Al₉Si₂O₁₆(BO₃) (space group Cm) by r²SCAN0 -> static relative permittivity 6.4
CaTbPt6 (space group P4/mmm) by r²SCAN -> density ρ 16.70 g/cc, signed distance to the hull of all other phases (positive above) 97 meV per atom, N(E_F) 0.89 per eV per atom
X2-Lu2SiO5 (space group C2/c) by r²SCAN -> magnetic moment per atom 0.00 μB/atom
zinc rhodium oxide spinel by HSE06 -> formation energy from the elements -1.16 eV atom⁻¹